r2SCAN+rVV10 predicts that ZrS3 [P21/m, #11] has a mean voltage with Li down to 0.05 V of 1.31 V, a capacity for Li down to 0.05 V of 858 mAh/g and a change of volume with Li down to 0.05 V of 91 %.
r2SCAN meta-GGA gives Ta2NbO8 [P-1, #2] a mean voltage with Li down to 0.05 V of 0.99 V, a capacity for Li down to 0.05 V of 736 mAh/g and a change of volume with Li down to 0.05 V of 68 %.
r2SCAN meta-GGA gives Cu4Ti3O8 [P2/m, #10] a mean voltage with Li down to 0.05 V of 0.97 V, a capacity for Li down to 0.05 V of 816 mAh/g and a change of volume with Li down to 0.05 V of 61 %.
r2SCAN+rVV10 predicts that Ta2O3 [P4/m] has a mean voltage with Li down to 0.05 V of 0.79 V, a capacity for Li down to 0.05 V of 392 mAh/g and a change of volume with Li down to 0.05 V of 80 %.
r2SCAN+rVV10 predicts that Nb3S4 [R-3, #148] has a mean voltage with Li down to 0.05 V of 1.12 V, a capacity for Li down to 0.05 V of 527 mAh/g and a change of volume with Li down to 0.05 V of 59 %.
r2SCAN meta-GGA gives Cu2Sc3S3 [I4/mmm, #139] a mean voltage with Li down to 0.05 V of 0.34 V, a capacity for Li down to 0.05 V of 449 mAh/g and a change of volume with Li down to 0.05 V of 69 %.
r2SCAN meta-GGA gives Ta2MoO8 [Cm, #8] a mean voltage with Li down to 0.05 V of 1.12 V, a capacity for Li down to 0.05 V of 732 mAh/g and a change of volume with Li down to 0.05 V of 59 %.
r2SCAN+rVV10 predicts that Sc8Zr3S13 [P-1, #2] has a mean voltage with Li down to 0.05 V of 0.28 V, a capacity for Li down to 0.05 V of 664 mAh/g and a change of volume with Li down to 0.05 V of 91 %.